According to mBEEF, monoclinic BaSrLaTaO$_6$ (Cm, #8) has a computed band-gap energy of 4.25 eV. According to PBEsol, trigonal Ga$_3$AsBi$_2$ (P3m1, #156) (fixed Ga$_3$AsSb$_2$ cell) has a density of states within about 0.2 eV of the Fermi energy of 0.102 states/eV per atom.